DFT results

A neutral Si interstitial (Siᵢ) in Ca₂Pt₃PdSi₄ (C222) (30-atom cell, from the pure elements) was studied in DFT-HSE06 (remark: doubtful: it includes the strain energy of another functional's geometry), where its formation energy equals 1.9 eV. A neutral H interstitial (Hᵢ) in SrMnTeO₆ (P312) (27-atom cell, from the pure elements) was studied in DFT-PBEsol, where its formation energy equals 0.0 eV. Within SevenNet-l3i5 (machine-learned potential), a neutral O interstitial in CsCl-type CaPd (Pm-3m) (32-atom cell, Ca-rich) is found to have a formation energy of -2.9 eV. A neutral Ge vacancy (V_Ge) (site 2 of 2) in Y₂Ge (P31m) (27-atom cell, Y-rich) was studied in DFT-r2SCAN, where its formation energy equals 1.0 eV.